Calculated properties

Compound & Space group & Method & Result & experiment \\
\hline
TiNi4Cd3 & I4/mmm, No. 139 & PBEsol & density of states N(E) averaged over approximately E_F ± 0.2 eV 0.548 states/eV per atom & - \\
Heusler MnCo2Sn & - & HSE06 & density of states N(E) averaged over approximately E_F ± 0.2 eV 0.562 states/eV per atom; spin polarization near E_F -49.77 %; highest spin magnetic moment among all atomic sites 3.799 μ_B & ordered moment = 4 μB (L2_1, for Mn) \\